Simulation summary

| Crystal | Symmetry | Case | Method | Remark | Result |
|---|---|---|---|---|---|
| a-Si:H with C_H = 10 at.% (simulation cell: H12Si108) | - | reaction Si-Si + H2S → Si-SH + H-Si of one molecule with one Si-Si bond, single bond picked as typical, 2.29 Å, attacked Si with 1 H and 3 Si, leaving Si with 4 Si, bond angles to it 103°, 113° and 123° | PBE0-D3(BJ) on r²SCAN+rVV10 geometries | barely checked against measurements; a learned potential made the glass; probably about 0.2 eV too low, to judge by coupled cluster on molecules; the attacked bond doesn't fully break | transition-state energy above the molecule's lowest state beside the bond 1.39 eV |
| β-Ga2O3 | C2/m | Sn on Ga's site next to a vacancy of O, on the Ga site with 4 O neighbours at a mean 1.84 Å and the O site with 3 Ga neighbours at a mean 1.91 Å, net spin 1 μB at charge +2 and 0 μB at charge +1, in a metastable form at charge +2 | HISS | one charge is never the lowest (negative U); the pair isn't bound at some charges; the host also self-traps holes; such barriers missed their lab check, and real ones can be far lower | classical hole capture barrier at charge +1 from the configuration coordinate diagram 0.13 eV; Marcus hole-capture barrier, q = +1 0.09 eV |
| O diffusion along the coincidence interface of Ru(0001) with Ta-terminated WC-type TaN(0001) | - | surface cell ratio 16:13, misorientation 13.9°, ε1 = 2.2% and ε2 = 2.2% in TaN | RPBE | the same calculation in r2SCAN missed its lab check; an idealized interface | solute segregation energy from the preferred site in bulk ruthenium (negative for binding) -3.61 eV |
| F on O's site in amorphous InGaZnO4 (cooled at 3 K/ps) | - | at an O site originally bonded to Zn at 1.96 Å, Ga at 2.02 Å, In at 2.19 Å, In at 2.26 Å | DD-PBE0 | a learned potential made the glass; not checked against measurements; one site in one model; one of its charges may have a lower form | (+1/-1) level's depth below the conduction band minimum -0.27 eV |
| a-InGaZnO (In:Ga:Zn = 2:1:2) | - | Ga atom (bonded to 5 O at 1.88 to 2.05 Å), defect-free, melt-quenched sample 6 | LAK on r²SCAN geometries | such values missed their lab check; a learned potential made the glass | ⁷¹Ga C_Q -13.2 MHz |
| Ru(0001), with a quarter layer of O in hcp hollows (2×2) | - | band of the symmetric Ti-O stretch of O bonded to three Ru and Ti (mixed with the Ru-O stretch of O bonded to three Ru and Ti; one mode per cell) at the reacting site after the step Ti(NMe2)4 → Ti(NMe2)3* + NMe2*, 1.0 nm² cell | DFT-PBEsol | not checked against measurements; the product may have lower forms | IR intensity per cell with the field normal to the surface 13 km/mol |
| hydroxylated monoclinic HfO2 (-111) facet with 2.3 terminal OH and 2.3 μ-OH groups per nm² | - | C atom (in C6H15HfN2; bonded to 3 H and N; one of 2 alike) of the adsorbed product of the step O-Hf(NEtMe)3* → O-Hf(NEtMe)(NMeCHMe)* + HNEtMe (earlier: Hf(NEtMe)4 binds at O-H and loses NEtMe as HNEtMe), adsorbate coverage of 0.76 per nm² | HSE06 ΔSCF on r²SCAN+rVV10 geometries | not checked against measurements; the product may have lower forms | carbon 1s core-electron binding-energy shift relative to C bonded to 3 H and N in gaseous Hf(NEtMe)4, averaged over 4 such atoms -0.21 eV |
| MFM capacitor at V = 0 (film: Pca21 Hf0.5Zr0.5O2 (001), both electrodes: TiN (111) with Ti termination) | - | 8 cation planes thick, ordered alloy, rock-salt TiN strained to fit the film, single domain, polarization counted from cubic fluorite, with Ge in place of all the outermost cations at its top interface, at the bottom electrode | spin-polarized r²SCAN+rVV10 on geometries relaxed without spin | the same calculation in r2SCAN+rVV10 missed its lab check; an interface reacted; includes any change in the interface's bonding | ΔΦB for electrons (P away from electrode − P toward electrode) 0.54 eV |
| CH3C(CH3)CH3 on Si-terminated tetragonal WSi2(112) with 14.5 preadsorbed Si atoms/nm² | - | 1.24 nm² surface supercell | rev-vdW-DF2 | the surface itself rearranges; the layer rearranges into a lower form than its reference; an adsorbed state may be short-lived; the search may have missed a lower arrangement of the layer | sum of net atomic Bader charges over the adsorbate -0.59 e; work-function difference between the surface with and without the adsorbate -0.45 eV; highest-frequency harmonic mode of the adsorbate 2991 1/cm |
| rock-salt MgO with 2 Nb for Mg and 6 Li for Mg in 16 formula units | - | lowest arrangement found, stress-free, space group Fmmm, pseudocubic axes a ≤ b ≤ c, single domain at 0 K and fixed strain | r²SCAN+rVV10 with PBEsol's Born charges and ε∞ | not checked against measurements; r2SCAN+rVV10 misses the rise in permittivity seen in real (Be,Mg)O films | c-axis large-signal dielectric constant κ for a ±1 MV/cm field swing 15.3; induced dipole moment per unit volume along c in a 1 MV/cm field 1.26 μC/cm²; energy storage density at 1 MV/cm along c 0.64 J/cm³ |
| zinc blende boron nitride | - | La substituting for B (LaB), charge state +2, free-carrier scattering neglected | PBEsol (partly with r²SCAN force constants) + T-matrix and Boltzmann transport | the same calculation in r2SCAN missed its lab check on dopants that give free carriers; the defect's scattering is probably a little low; rough, as it's largely extrapolated to long waves; from a small supercell, whose images affect the defect strongly | lattice thermal conductivity κL (300 K, 1e21 defects/cm³) 60.4 W m⁻¹ K⁻¹ |
| outward diffusion of F at the Si-terminated NiSi2(111) surface | - | the most weakly bound atom of an adsorbed layer of 5.9 F atoms/nm² (3 per cell), with the others left on the surface, from its most stable site up to 2.58 Å deep to that on the surface | rev-vdW-DF2 + harmonic transition-state theory | not checked against measurements; a whole plane shifted sideways, so it may depend on the slab's size; the saddle leads to a state with another adatom moved | log₁₀(k/s⁻¹) at 200 °C 4.5; log₁₀(k/s⁻¹) at 300 °C 5.9; log₁₀(k/s⁻¹) at 400 °C 6.9 |
| C | Fd-3m | Be on C's site next to interstitial C, charge -1, spin 1/2, about C1 symmetry | hybrid DFT (HSE06) | this charge is never the stable one | summed spin population Σρ(Be) 0.01 electrons; summed spin population Σρ(C) 0.99 electrons |
| rhombohedral perovskite lanthanum aluminate | - | Ti substituting for Al (TiAl), total magnetic moment 0 μB for q = +1 and 1 μB for q = 0 | hybrid DFT (HSE06) | such values missed their lab check | full width at half maximum of the emission band at 0 K for hole capture at charge 0 0.55 eV |
| 4H-SiC(0001) surface with 1 ML OH (one per outermost Si atom) | - | ordered monolayer of the silanetriol C6H3F5O3Si (O-H* + R-Si(OH)3 → O-Si(OH)2R* + H2O, R = pentafluorophenyl) | BEEF-vdW on rev-vdW-DF2 geometries | this kind of calculation missed its lab check; on the hexagonally stacked one of this polytype's two terraces; the silanes aren't cross-linked | most favourable monolayer density in terms of energy per molecule (of 3.05, 3.49 and 4.07) 3.05 molecules/nm² |
| reaction Cu(iPr-amd)* → Cu(CH3CH(CH2)NC(CH3)NCH(CH3)CH3)* + H* on Al-terminated θ-CuAl2(001) precovered with 16.4 H per nm² | - | 1.83 nm² cell, iPr-amd: N,N'-diisopropylacetamidinate | harmonic transition-state theory on r²SCAN+rVV10//rev-vdW-DF2 | the same calculation in rev-vdW-DF2 missed its lab check on clean surfaces' barriers; the surface itself rearranges; the layer rearranges into a higher form than its reference, and a lower one may exist; may include a further rebuilding of the surface; may be too fast, as any rise to the separated fragments isn't counted | log10 of the rate constant of the forward reaction in s⁻¹ at 200 °C -6.4; log10 of the rate constant of the forward reaction in s⁻¹ at 300 °C -3.2; log10 of the rate constant of the forward reaction in s⁻¹ at 400 °C -0.8 |
| the reaction Sc(Me-amd)Cp2* → Sc(Me-amd)(Cp)* + (Cp)* on Al/Sc-terminated Al3Sc(111) precovered with 2.0 (Cp) per nm² | - | 2.03 nm² cell, Me-amd: N,N'-dimethylacetamidinate | r²SCAN+rVV10//rev-vdW-DF2 | the same calculation in rev-vdW-DF2 missed its lab check on clean surfaces' barriers; the path may rise further; any barrier to entering the layer is left out; only an estimate, as no saddle converged | energy of the activated complex relative to the reactant in the gas phase -0.29 eV |
| gaseous BPhCl2⁻ | - | doublet, anion of: dichloro(phenyl)borane | ωB97X-D3(BJ) | - | Hirshfeld charge q(B) 0.02 e; Hirshfeld partial charge on the phenyl group -0.60 e; q_Hirshfeld per Cl atom -0.21 e; B Hirshfeld spin population 0.32; Hirshfeld group spin population of the phenyl fragment 0.54; Hirshfeld atomic spin population of each Cl 0.07 |
| ordered Hf0.5Zr0.5O2 | Pc, monoclinic | Ta-Sr pair (TaHf–SrHf), polar orthorhombic phase, alternating Hf/Zr (001) layers, charge state -1 | DFT (r2SCAN) | such values missed their lab check, which had only other elements | initial-state chemical shift of the zirconium 3d binding energy for one atom 3.3 Å from the centre of the defect, referenced to the perfect lattice -0.41 eV |
| (100) face of germanium in the 2×1 reconstruction, with each dimer passivated by one OH and one H and OH confined to one side of the row | - | etch step (*Ge)2(*GeH)Ge(OH) + HBr(g) → (*Ge)2GeBr(OH) + *GeH2 (HBr breaking the Ge-Ge dimer bond), Ge site (starting bonds O 1.80, Ge 2.44, Ge 2.45, Ge 2.51 Å) whose 2.51 Å bond is broken, cell area 1.28 nm² | r²SCAN+rVV10 | - | ZPE(TS) − ZPE(separated reactants) -0.01 eV; zero-point vibrational energy (ZPVE) contribution to the reaction energy from isolated reactants to product 0.06 eV |
| a Si dangling bond (backed by three Si) near the interface of HfSiO4 on Si(001) | - | 0.5 Å into the Si from interface 2, the lower (001) face of Si against HfSiO4, total charge 0, reaction: Si-Cl + H2O → Si-OH + HCl | DFT (r2SCAN) | one path at one site in one model; the climb out of an intermediate well exceeds this barrier; more than one step, with one saddle converged; not checked against measurements | reverse barrier 0.09 eV |
| anatase titanium dioxide | - | Cu substituting for Ti (CuTi), total magnetic moment 5 μB for q = +2 and 4 μB for q = +1 | hybrid DFT (HSE06) | the same atoms are lower as another defect | mass-weighted structural difference ΔQ = (Σ mi ΔR_i²)^½ between charge states +2 and +1 2.48 amu^½ Å; maximum ionic displacement between the +2 and +1 charge states 0.20 Å |
| bare TiN (100) substrate | - | N atom (bonded to 2 C and Sn, and to Ti of the surface) of intact adsorbed Sn(NMe2)4, adsorbate coverage of 0.86 per nm² | RPBE ΔSCF on r²SCAN+rVV10 geometries | not checked against measurements; at best metastable, as a reacted form is lower | Fermi-referenced nitrogen 1s binding energy plus the adsorbate-free surface's work function, minus the 1s binding energy of nitrogen bonded to 2 C and Sn in gaseous Sn(NMe2)4 -1.09 eV |
| tetragonal (P42/nmc) ZrO2 with Y on 12.5% of the cation sites, Si on 6.25% of the cation sites and compensating vacancies on 3.12% of the O sites | - | stress-free, one quasi-random Zr26Y4Si2O62 cell | hybrid DFT (HSE06) | not checked against measurements; the tetragonal cell is distorted, and is tetragonal only on average | tr(ε∞)/3 4.43 |